Simulation summary

amorphous 1:4:1 indium-gallium-zinc oxide, O atom (bonded to 3 Ga; 3.59 Å from the defect) at an O vacancy holding one H (charge +1; as H on metal; the missing O was bonded to 1 In, 1 Ga and 1 Zn; nearest metals Ga at 2.1 Å, Zn at 2.1 Å, In at 2.7 Å, Ga at 2.7 Å and Zn at 3.1 Å) | LAK on r2SCAN geometries (remark: such values missed their lab check; a learned potential made the glass) | ¹⁷O NMR quadrupolar coupling parameter C_Q: 4.27 MHz
iPr-amd adsorbed on Al-terminated NiAl(100), iPr-amd: N,N'-diisopropylacetamidinate | rev-vdW-DF2 | Bader net charge Q_ads: -1.09 e | adsorption-induced work function change at a coverage of one adsorbate per 1.49 nm²: -0.88 eV | largest harmonic frequency of the adsorbed species: 3131 cm⁻¹
Cl transfer to the surface (SiHCl₃* → SiHCl₂* + Cl*) on the Si-terminated TaSi₂(10-12) slab with a preadsorbed I layer of 6.5 atoms nm⁻², cell cross-section 1.53 nm^2 | r2SCAN+rVV10//rev-vdW-DF2 (remark: the same calculation in rev-vdW-DF2 missed its lab check on clean surfaces' barriers; the surface itself rearranges; the layer rearranges into a higher form than its reference, and a lower one may exist; the search may have missed a lower arrangement of the layer; it binds differently on the clean surface) | transition-state destabilization relative to the clean surface, both energies referenced to the gas (positive = less stable): 2.64 eV
C_1 on Os(0001) | r2SCAN+rVV10 | shortest distance to an Os atom at the transition state of the lowest-barrier hop: 1.88 Å | h_TS of the easiest hop (zero at the clean surface's outermost atom): 1.21 Å | q_Bader(TS), lowest-barrier hop: -0.70 e | absolute Hirshfeld spin moment of the adatom at the saddle point of the easiest hop: 0.00 Bohr magnetons
(101)-oriented alpha-cristobalite SiO₂ with 4.9 Q3 Si-OH surface sites per nm², band of the symmetric Si-O stretch of O bonded to two Si (mixed with the motion of the slab's own bonds; one mode per cell) at the reacting site after the step O-H* + SiPh(OMe)3 → O-SiPh(OMe)2* + MeOH, supercell cross-section 1.6 nm² | PBEsol (remark: such values missed their lab check in r2SCAN+rVV10; another conformer than in r2SCAN+rVV10; the product may have lower forms; less sure, as it couples to atoms that were held) | band position (harmonic approximation): 732 cm⁻¹
SiO2 on 3C-SiC(001), O atom (bonded to 2 Si at 1.62 Å with an angle of 170°; 5.0 Å into the amorphous SiO2 from the interface) in a stack | HSE06 ΔSCF (remark: atoms' shifts narrowly missed their lab check; one small model of the interface) | E_B − ⟨E_B⟩ for O 1s (average taken inside the amorphous SiO₂): 0.15 eV
ligand redistribution WBr₅(g) + SiCl₄(g) → WBr₄Cl(g) + SiBrCl₃(g) | r2SCAN-D4//ωB97X-D3(BJ) (remark: not checked against measurements; strong spin-orbit coupling is left out) | ΔH_rxn at 298 K: 6.6 kJ/mol
N₅Ta₄ (I4/m, No. 87), Sn_Ta, element-rich limits at μ_i = μ_i(pure element) or where a vacancy formation energy reaches zero, other compounds neglected | optB86b-vdW on r2SCAN geometries (remark: not checked against measurements) | defect formation energy of dissolved Sn, Ta-rich chemical potentials, bulk Sn reference: 5.40 eV | defect formation energy of dissolved Sn, N-rich chemical potentials, bulk Sn reference: 2.85 eV